First-principles data

a photovoltaic cell's simulation (drift-diffusion, with HSE06's gap and AMSET on r2SCAN's bands) predicts that Mg$_2$Cd$_3$TeS$_4$ (Cmc2$_1$, no. 36) (light: lamp, lifetime: 1, gap: HSE06, bands: semilocal) has a PCE under the lamp of 6.5 %, a Voc (lamp illumination) of 1.33 V, an I$_{sc}$ per watt of incident lamp light of 61 mA/W and a fill factor under lamp illumination of 80 %.
a photovoltaic cell's simulation (drift-diffusion, with G0W0's gap and AMSET on r2SCAN's bands) predicts that chalcopyrite CdSiAs$_2$ (light: lamp, lifetime: 1, gap: G0W0, bands: semilocal) has a PCE under the lamp of 21.4 %, a Voc (lamp illumination) of 0.62 V, an I$_{sc}$ per watt of incident lamp light of 470 mA/W and a fill factor under lamp illumination of 74 %.
a photovoltaic cell's simulation (drift-diffusion, with G0W0's gap and AMSET on r2SCAN's bands) gives ScGeSe$_3$ (R$\bar{3}$, no. 148) (light: lamp, lifetime: 1, gap: G0W0, bands: semilocal) a PCE under the lamp of 4.3 %, a Voc (lamp illumination) of 1.13 V, an I$_{sc}$ per watt of incident lamp light of 47 mA/W and a fill factor under lamp illumination of 82 %.
a photovoltaic cell's simulation (drift-diffusion, with HSE06's gap and AMSET on r2SCAN's bands) predicts that Cu2InGaS4 (I-4) (light: lamp, lifetime: 1, gap: HSE06, bands: semilocal) has a PCE under the lamp of 29.1 %, a Voc (lamp illumination) of 0.82 V, an I$_{sc}$ per watt of incident lamp light of 452 mA/W and a fill factor under lamp illumination of 78 %.
a photovoltaic cell's simulation (drift-diffusion, with HSE06's gap and AMSET on r2SCAN's bands) gives LiPbCl$_3$ (lithium lead chloride) (Cmcm, no. 63) (light: lamp, lifetime: 1, gap: HSE06, bands: semilocal) a PCE under the lamp of 0 %.
a photovoltaic cell's simulation (drift-diffusion, with HSE06's gap and AMSET on r2SCAN's bands) gives RbGe$_3$As$_3$ (Pnma, no. 62) a PCE under the lamp of 16.1 %, a fill factor under lamp illumination of 71 %, an I$_{sc}$ per watt of incident lamp light of 430 mA/W and a Voc (lamp illumination) of 0.53 V.
a photovoltaic cell's simulation (drift-diffusion, with HSE06's gap and AMSET on r2SCAN's bands) predicts that Cu$_2$InGaTe$_4$ (copper indium gallium telluride) (I$\bar{4}$, no. 82) has a PCE under the lamp of 7.56 %, a fill factor under lamp illumination of 59 %, an I$_{sc}$ per watt of incident lamp light of 438 mA/W and a Voc (lamp illumination) of 0.29 V.
a photovoltaic cell's simulation (drift-diffusion, with HSE06's gap and AMSET on r2SCAN's bands) predicts that InGaSeS$_2$ (Cmc2$_1$, no. 36) has a PCE under the lamp of 3.26 %, a fill factor under lamp illumination of 82 %, an I$_{sc}$ per watt of incident lamp light of 29 mA/W and a Voc (lamp illumination) of 1.36 V.
a photovoltaic cell's simulation (drift-diffusion, with HSE06's gap and AMSET on r2SCAN's bands) predicts that AgZn$_2$GaS$_4$ (silver zinc gallium sulfide) (I$\bar{4}$, no. 82) (light: lamp, lifetime: 1, gap: HSE06, bands: semilocal) has a PCE under the lamp of 5.27 %, a Voc (lamp illumination) of 1.40 V, an I$_{sc}$ per watt of incident lamp light of 46 mA/W and a fill factor under lamp illumination of 82 %.
a photovoltaic cell's simulation (drift-diffusion, with HSE06's gap and AMSET on r2SCAN's bands) predicts that InAlTeS2 (Cmc21) has a PCE under the lamp of 12.69 %, a fill factor under lamp illumination of 78 %, an I$_{sc}$ per watt of incident lamp light of 175 mA/W and a Voc (lamp illumination) of 0.93 V.
a photovoltaic cell's simulation (drift-diffusion, with HSE06's gap and AMSET on r2SCAN's bands) gives 3C-AlN a PCE under the lamp of 0 %.